When Pd2Zn (I4/mmm) is calculated with linear response in r²SCAN, the λ_ep (r2SCAN, with any SOC correction) is 0.12. When Na₇Cd (Fm-3m, cubic) is calculated with linear response in r²SCAN, the λ_ep (r2SCAN, with any SOC correction) is 0.47. When Ca₄Rh₃ (C2/c, monoclinic) is calculated with linear response in r²SCAN, the λ_ep (r2SCAN, with any SOC correction) is 0.37. We ran linear response in r²SCAN on PrAg2In (Fm-3m) and found that its λ_ep (r2SCAN, with any SOC correction) is 0.49. When cherepanovite (RhAs) is calculated with linear response in r²SCAN, the λ_ep (r2SCAN, with any SOC correction) is 0.43. We ran linear response in r²SCAN on YCuSi2 (C2/m) (spin-orbit: if heavy) and found that its λ_ep (r2SCAN, with any SOC correction) is 0.22. We ran linear response in r²SCAN on Ru₃Rh₅ (Pmm2, orthorhombic) and found that its λ_ep (r2SCAN, with any SOC correction) is 0.50. We ran linear response in r²SCAN on La₅RhGa₂ (Pbam, orthorhombic) and found that its λ_ep (r2SCAN, with any SOC correction) is 1.38.